1. WPt₄Cu [C2/m]: DFT (r2SCAN) nearest neighbours (Pt–Cu) 2.67 Å, nearest neighbours (W–Pt) 2.68 Å
2. BaZnOTe [P3m1]: r²SCAN+rVV10 bulk modulus 50 GPa
3. TaCoAs [P-62m]: DFT (r2SCAN) mean interband ε2 from 800 to 2500 nm 34
4. aluminum telluride [Cc]: r²SCAN+rVV10 shear modulus 19.0 GPa, Young's modulus 46.9 GPa, Poisson ratio 0.24, density 4.55 g/cm³, hydrostatic bulk modulus 29.3 GPa, universal anisotropy index 0.31 [experiment: Al2Te3 (hexagonal, P63mc): density 4.5 g/cm³]
5. LuBiO4 [I41/a]: r²SCAN shifted to the HSE06 gap refractive index at long wavelengths 2.33, electronic permittivity 5.44, refractive index at 589 nm 2.56, birefringence at long wavelengths 0.136, birefringence at 589 nm 0.171, onset of direct absorption at 1 per μm 2.34 eV
6. Gd₃BiO₄Cl₄ [Amm2]: DFT (r2SCAN) effective density of valence states at 300 K 2.5e+19 per cm³, distance to the next valence band of its spin 0.40 eV, distance to the valence top of the other spin 0.09 eV
7. Nb₂Cr₄Ga₃C₃ [C2/c]: DFT (r2SCAN) electrons per atom (filled shells, Nb 4d) 4.1, band centre from the Fermi level (filled shells, Nb 4d) -3.54 eV, electrons per atom (filled shells, Cr 3d) 5.1, band centre from the Fermi level (filled shells, Cr 3d) -2.77 eV, electrons per atom (filled shells, Ga 4s) 1.0, band centre from the Fermi level (filled shells, Ga 4s) -7.27 eV
8. CsTl₂LaCl₆ [R3]: r²SCAN+rVV10 field gradient Vzz (Cs) 7.46 ×10²¹ V/m², field gradient's asymmetry (Cs) 0.00, quadrupole coupling size (Cs) 0.618 MHz, highest NQR line (Cs) 0.133 MHz, field gradient Vzz (La) 1.34 ×10²¹ V/m², field gradient's asymmetry (La) 0.00
9. BaPd₃In₂ [Cmcm]: DFT (r2SCAN) nearest neighbours (Pd–In) 2.70 Å, nearest neighbours (Pd–Pd) 2.75 Å, nearest neighbours (Ba–Pd) 3.35 Å
10. AgCuPd₂F₈ [C2/m]: r²SCAN+U states at the Fermi level per eV per atom of its element (Ag 4d) 0.95, states at the Fermi level per eV per atom of its element (Cu 3d) 0.015, states at the Fermi level per eV per atom of its element (Pd 4d) 1.58, states at the Fermi level per eV per atom of its element (F 2p) 0.16
11. LiLaPu₂N₄ [Cmcm]: DFT (r2SCAN) electrons per atom (filled shells, Pu 5f) 4.9, band centre from the Fermi level (filled shells, Pu 5f) -1.64 eV, electrons per atom (filled shells, N 2p) 3.9, band centre from the Fermi level (filled shells, N 2p) -3.08 eV
12. ScCoPtIn [F-43m]: DFT (r2SCAN) absorption of a small sphere in water (400 to 700 nm) 16 μm²/μm³, absorption of a small sphere in water (700 to 1350 nm) 5.1 μm²/μm³